With r2SCAN+rVV10, we obtain for a two-dimensional (2D) nanosheet of GeSb2Te4 [Pbam] (1-layer slab) an electron affinity of 3.8 eV.

With hybrid DFT (HSE06), we obtain for NaTlO2(101) [I41/amd] (film 12.8 angstroms in thickness) an electron affinity of 3.3 eV.